{"formula": "ordered Hf0.5Zr0.5O2", "sg": "Pc, monoclinic", "case": "defect pair of La at the Zr position and a vacancy on the O sublattice, O site, 1 Hf + 2 Zr neighbours at a mean 2.11 Å, net moment 1 μB at charge +2 and 0 μB at charge +1", "xc": "hybrid DFT (HSE06)", "remark": "the host itself traps this carrier about as well", "(+2/+1) double donor level above the valence band [eV]": 0.45, "(+2/+1) double donor level below the conduction band [eV]": 5.17}
{"formula": "beta-Ga2O3", "sg": "C2/m", "case": "interstitial Ni, charge +2, 2 unpaired electrons, no free-carrier scattering, averaged over directions", "xc": "r²SCAN + T-matrix and Boltzmann transport", "remark": "this method missed its lab check on dopants that give free carriers; the defect's scattering is probably a little low; leaves out scattering by the defect's spin or reorientation", "critical defect concentration for a 10% drop in κ_L at 300 K [cm⁻³]": 2.8e+19, "critical defect concentration for a 50% drop in κ_L at 300 K [cm⁻³]": 5e+20}
{"formula": "bulk crystalline Al2O3", "sg": "R-3c", "case": "etch reaction 1/2 Al2O3(s) + 3 HCl(g) + 2 CH3CN(g) → AlCl3(CH3CN)2(g) + 1.5 H2O(g)", "xc": "ωB97M-V//r²SCAN+rVV10", "remark": "only r2SCAN+rVV10 has a lab check's verdict", "overall reaction energy, normalised to the number of atoms removed [eV]": -0.02}
{"formula": "reactant complex of the gas-phase reaction MoCp2 + SiF(OH)(OSiH3)2 → MoH(OSiF(OSiH3)2)Cp2", "case": "triplet; second reactant: a molecular model of a silanol beside a fluoride; surface modeled: silica", "xc": "ωB97M-V//ωB97X-D3(BJ)", "remark": "not checked against measurements", "enthalpy change from the free reactants at 298 K [kJ/mol]": -38.7}